EtOH adsorbed on fluorinated bixbyite Y2O3(111), with 3.1 bridging F per nm², coverage 0.52 per nm², intact / r2SCAN+rVV10 (remark: not checked against measurements) / adsorption energy, negative when adsorption is favourable: -1.26 eV
hydrogenated amorphous silicon carbide (SiC:H) with 42% H (modelled as Si40C44H60), reaction Si-H + H2O → Si-OH + H2 of one molecule with one Si-H bond, at one 1.49 Å bond picked for a low transition state, with the attacked Si bonded to H at 1.49, C at 1.85, C at 1.93 and C at 1.97 Å, and the leaving H to 1 Si, at the transition state / r2SCAN+rVV10 (remark: the glass is a bond-switching model) / ν_imag (rest of the glass frozen): 1100 cm-1 / d(Si–H) between the attacked and leaving atoms: 1.76 Å / Si–O distance (attacked atom to the molecule's O): 1.94 Å / distance between the O of the molecule and the transferred H: 1.20 Å / distance between the leaving H and the transferred H: 1.03 Å
tetragonal Ru₄Al₃B₂ (P4/mmm), r2SCAN structure / r2SCAN + Boltzmann transport with a constant relaxation time (remark: this method missed its lab check on Hall coefficients for a constant mean free path; the mean Hall coefficient's sign depends on the scattering that is assumed; so anisotropic that a polycrystal's value can lie far from the mean) / ordinary Hall effect (OHE) coefficient in a weak a-axis magnetic field at 295 K (negative for electrons): 2.30 ×10⁻¹⁰ m³/C / low-field ordinary Hall coeff. (295 K, B ∥ c, n-type negative): 0.394 ×10⁻¹⁰ m³/C / ordinary Hall coefficient R0 in the weak-field limit at 295 K, averaged over directions (negative for electron-like carriers): 1.66 ×10⁻¹⁰ m³/C
gas-phase reaction AlCl2(OiPr) → AlCl2(OH) + propene / PBE0-D3(BJ) (remark: not checked against measurements) / ΔH_rxn at 298 K: 67.9 kJ/mol / entropy of reaction at 298 K and 1 bar: 181 J/(mol K)
interstitial N₂ in amorphous Ga-Zn-O (Ga:Zn = 2:1), at a site beside a void where it rests at charge 0 as an N2 molecule, with N bonded to no metal, and N bonded to Zn at 2.20 Å, Fermi level at the conduction band minimum, against N2 gas / hybrid DFT (HSE06) (remark: a learned potential made the glass; not checked against measurements; without dispersion; one site in one model) / E_f (q = 0): 1.35 eV
HF adsorbed on Al-terminated θ-CuAl2(001) / rev-vdW-DF2 (remark: some starts fell apart, so it may be short-lived) / d_min(F–Al), adsorbate F to surface Al: 2.19 Å / fluorine–hydrogen bond length in the adsorbate: 0.99 Å
the gas-phase ion-pair formation e⁻ + MoO2Cl2(NHMe2) → MoO2Cl(NHMe2)⁺ + Cl⁻ + e⁻ / ωB97M-V//ωB97X-D3(BJ) (remark: not checked against measurements) / Eth (thermochemical, 0 K): 6.95 eV
single K adatom on free-standing monolayer h-BN with an H-terminated six-atom ring vacancy (6 rim atoms, one H each) / RPBE on r2SCAN+rVV10 geometries (remark: the same calculation in r2SCAN+rVV10 missed its lab check) / E_sheet + E_free atom − E_sheet+atom at the most stable site: -0.05 eV / relative energy of the permeation transition state (reference: isolated atom): 1.71 eV / most favourable site energy, adatom on the perfect sheet taken as zero: -0.03 eV / relative energy of the pass-through transition state (zero: adatom on pristine sheet): 1.63 eV
B diffusing outward at the Ru(0001) surface, 1.7 B atoms/nm², from its most stable site 2.15 to 4.3 Å deep to that up to 2.15 Å deep / r2SCAN+rVV10 + harmonic transition-state theory on rescaled rev-vdW-DF2 geometries and vibrations (remark: not checked against measurements) / log10 k (k in s⁻¹) at 200 °C: -9.6 / log10 k (k in s⁻¹) at 300 °C: -5.6 / log10 k (k in s⁻¹) at 400 °C: -2.8
AlHMe2 adsorbed on Ir(111), with a quarter layer of O in fcc hollows (2×2), coverage 0.98 per nm², reacted: split into AlCH3 (on Ir and O), H (on Ir) and CH3 (on O), 1 Al-H and 1 Al-C bonds opened / rev-vdW-DF2 / d_min(Al_ads-Ir_surf): 2.51 Å
Be-Ge co-doped wurtzite AlN with 12.5% Be and 12.5% Ge on the cation sites, stress-free, one quasi-random Al36Be6Ge6N48 cell / hybrid DFT (HSE06) / clamped static relative permittivity perpendicular to the c axis: 8.48 / static dielectric constant parallel to c at constant strain, ε∥^S: 9.89
monoclinic HfZrO₄ (HZO) (Pc), V(Hf)-Hᵢ associate, polar orthorhombic phase, Hf and Zr in alternate (001) planes, charge -1 / DFT (r2SCAN) (remark: such values missed their lab check) / O 1s binding energy shift relative to defect-free bulk in the initial-state approximation (single atom 1.6 Å from the defect centre): 0.52 eV / O 1s binding energy shift relative to defect-free bulk in the initial-state approximation (single atom 1.9 Å from the defect centre): 1.21 eV / O 1s binding energy shift relative to defect-free bulk in the initial-state approximation (single atom 2.0 Å from the defect centre): -0.81 eV / O 1s binding energy shift relative to defect-free bulk in the initial-state approximation (single atom 2.3 Å from the defect centre): -0.70 eV / O 1s binding energy shift relative to defect-free bulk in the initial-state approximation (single atom 2.4 Å from the defect centre): 1.92 eV / O 1s binding energy shift relative to defect-free bulk in the initial-state approximation (single atom 2.8 Å from the defect centre): 0.00 eV
crystalline SiGe (F-43m) containing 6.25 P_Si impurities per hundred Si sites (1.5×10²¹ cm⁻³), ordered alloy, periodic array of neutral dopants, at the undoped r2SCAN lattice, no spin-orbit coupling / DFT (r2SCAN) (remark: not checked against measurements) / band velocity at the Fermi surface normalized to the undoped band's (corrected for the dopant array's band folding): 0.97 / unfolded-band spectral weight at kF: 86 % / proportion of the band's wavefunction weight on P sites at E = EF: 8.8 % / host band weight on the substitution site before doping (at the Fermi surface): 3.0 %
scission of surface-bound CNH₂ into surface-bound NH₂ and a carbon adatom on the Si termination of NiSi₂(111) / RPBE//rev-vdW-DF2 / activation energy from the adsorbed reactant: 1.04 eV
the gas-phase dissociation Al(SiH3)2 → Al(SiH3) + SiH3 / PBE0-D3(BJ)//ωB97X-D3(BJ) (remark: not checked against measurements) / bond dissociation energy D_0: 1.82 eV
orthorhombic LaMg₂Pd (Cmcm), r2SCAN structure, axes a < c < b / PBEsol + Boltzmann transport with a constant mean free path (remark: the same calculation in r2SCAN missed its lab check; the mean Hall coefficient's sign depends on the scattering that is assumed; so anisotropic that a polycrystal's value can lie far from the mean) / ordinary Hall effect (OHE) coefficient in a weak a-axis magnetic field at 295 K (negative for electrons): 9.68 ×10⁻¹⁰ m³/C / ordinary RH (B ∥ b, B → 0, 295 K): -1.90 ×10⁻¹⁰ m³/C / low-field ordinary Hall coeff. (295 K, B ∥ c, n-type negative): -4.92 ×10⁻¹⁰ m³/C / ordinary Hall coefficient R0 in the weak-field limit at 295 K, averaged over directions (negative for electron-like carriers): 0.954 ×10⁻¹⁰ m³/C
gaseous LaOF⁻, doublet, anion of: fluorooxolanthanum / ωB97X-D3(BJ) (remark: the ion may have a lower form) / distance between La and O: 1.962 Å / distance between La and F: 2.248 Å / fluorine–lanthanum–oxygen angle: 111 deg
gas-phase ligand exchange MoH2Cp2 + SiH2Cl2 → MoHCp2Cl + SiH3Cl / ωB97X-D3(BJ) / entropy change from separated reactants to the transition state on the singlet potential energy surface at 298 K and 1 bar: -158.5 J/(mol K) / zero-point energy of the singlet transition state relative to the separated reactants: 2.8 kJ/mol
InGaZnO₄ in a low-density amorphous state at 4.75 g/cm³, Zn atom (bonded to 4 O; 2.46 Å from the defect) at interstitial H (charge -1; as a hydroxyl; nearest metals Zn at 2.4 Å, Zn at 2.4 Å, Zn at 2.5 Å, Zn at 2.5 Å and Ga at 2.6 Å) / LAK on r2SCAN geometries (remark: such values missed their lab check; a learned potential made the glass; it may ionize in a larger cell; metals trap two of the electrons, and in HSE06 such forms are almost never as stable as charge +1) / ⁶⁷Zn quadrupole coupling constant (C_Q): -24.8 MHz
otherwise H-covered Si(001)-(2×1) with SB steps (rebonded), reaction AsH3(g) → AsH2* + H* (dissociative adsorption) at two neighbouring rebonded atoms at a step's foot (bare Ge and bare Ge), 4.73 nm² cell / RPBE//r2SCAN+rVV10 (remark: r2SCAN+rVV10 missed its lab check on barriers) / ΔE‡ (from the adsorbed state): 0.19 eV / TS energy vs. separated reactants: -0.20 eV / backward reaction barrier: 1.46 eV
gas-phase dissociative electron attachment e⁻ + SnCl3(OSiMe3) → SnCl2(OSiMe3)⁻ + Cl / PBE0-D3(BJ)//ωB97X-D3(BJ) (remark: not checked against measurements) / Eth (thermochemical, 0 K): -0.26 eV
aqueous [In(C3H4N2)(H2O)5]³⁺, octahedral, singlet, ligand bound by 1 ring N, protonated at ring N; ligand, in any protonation state: imidazole / ωB97M-V/SMD//B3LYP-D4 with no outer waters / intrinsic atomic orbital (IAO) charge of the In atom: 1.70 e / intrinsic atomic orbital charge on the imidazole ligand: 0.33 e / average intrinsic atomic orbital (IAO) charge per coordinated water molecule: 0.19 e / charge of the most positive hydrogen atom in the intrinsic atomic orbital basis: 0.447 e
the product complex of the gas-phase silylation Cu(acac)2 + Si2H6 → Cu(SiH3)(acac) + SiH3OC(CH3)(CHC(CH3)(O)), doublet; acac: acetylacetonate / ωB97X-D3(BJ) / entropy minus the summed entropies of the isolated reactants, all at 1 bar and 298 K: -140.6 J/(mol K) / q_Hirshfeld (first reactant fragment): 0.10 e / net spin population on the first reactant fragment: 0.72
amorphous In-Ga-Zn-O (In:Ga:Zn = 1:1:4), Zn atom (bonded to 4 O; 3.89 Å from the defect) at interstitial H (charge +1; as a hydroxyl; nearest metals Zn at 2.3 Å, Zn at 2.4 Å, Zn at 2.4 Å, In at 2.5 Å and Zn at 2.6 Å) / DFT (r2SCAN) (remark: not checked against measurements; a learned potential made the glass; includes a lasting rearrangement of the glass; without the cell's charged background, about 0.2 eV higher per unit of positive charge; with the core hole its sign may differ) / initial-state chemical shift of the Zn 1s binding energy from its mean in the defect-free film: 0.34 eV / initial-state Zn 1s core-level shift (CLS) from the same atom's binding energy in the pristine structure: 0.06 eV
reaction Ru(Me-amd)2(CO)2* → Ru(Me-amd)2(CO)* + CO* on Al-terminated RuAl(100), Me-amd: N,N'-dimethylacetamidinate / rev-vdW-DF2 (remark: this method puts whole depositions too far uphill) / reaction energy for separately adsorbed reactants and products: -2.17 eV
monoclinic HfO2 (P21/c), Pb on Hf's site, net spin 1 μB at charge -1 and 0 μB at charge -2 / DD-r2SCAN (remark: one charge is never the lowest (negative U); such barriers missed their lab check, and real ones can be far lower) / Eb,n (classical, CC diagram, q = -1 before capture): 0.91 eV / non-radiative electron-capture barrier by Marcus theory, starting from charge state -1: 0.89 eV
gaseous nPr, name: propyl radical / r2SCAN-D4//ωB97X-D3(BJ) (remark: not checked against measurements) / vertical IP: 8.49 eV / ionization energy (adiabatic, cation rearranged): 7.25 eV
reaction Ti(N(CH3)2)2Cl2(g) + 6 SiH3Cl(g) → TiSi2(s) + 2 CH3NCH2(g) + 4 SiCl2(g) + 10 H2(g) / r2SCAN+rVV10//rev-vdW-DF2 (remark: this method missed its lab check, putting depositions too far uphill) / electronic reaction energy ΔEr: 9.72 eV / Gibbs free energy change at 200 °C for gaseous reactants and products each at 1 bar: 3.57 eV / Gibbs free energy change at 300 °C for gaseous reactants and products each at 1 bar: 2.47 eV / Gibbs free energy change at 400 °C for gaseous reactants and products each at 1 bar: 1.35 eV
the reactant complex of the gas-phase ligand exchange ZrCl4 + SiH3N(CH3)2 → Zr(N(CH3)2)Cl3 + SiH3Cl, singlet / r2SCAN-D4//ωB97X-D3(BJ) (remark: not checked against measurements) / H − H(separated reactants) at 298 K: -64.4 kJ/mol
amorphous In-Ga-Zn-O (In:Ga:Zn = 4:1:1), In atom (bonded to 5 O; 3.70 Å from the defect) at interstitial H (charge +1; as a hydroxyl; nearest metals Ga at 2.4 Å, In at 2.6 Å, In at 2.6 Å, In at 2.9 Å and Ga at 3.2 Å) / DFT (r2SCAN) (remark: such values missed their lab check, which had only other elements; a learned potential made the glass) / nuclear quadrupole interaction constant C_Q(¹¹⁵In): 267 MHz / ηQ: 0.62
amorphous In-Ga-Zn oxide (In:Ga:Zn = 4:2:3), In atom (bonded to 4 O at 2.03 to 2.11 Å), defect-free, quenched sample 1 / DFT (r2SCAN) (remark: such values missed their lab check, which had only other elements; a learned potential made the glass) / nuclear quadrupole interaction constant C_Q(¹¹⁵In): 367 MHz / ηQ: 0.78
Mo(110) surface with a 1/2 ML (2×1) oxygen overlayer in threefold sites, O atom (in CHO2; bonded to C, and to Mo of the surface; accepting an H bond from O) of reacted HCOOH (split into CHO2 (on Mo) and H (on O)), coverage 0.89 per nm² / RPBE ΔSCF on r2SCAN+rVV10 geometries (remark: other products may be lower) / EB(O 1s) (EF = 0, calibrated to one experimental line): 532.04 eV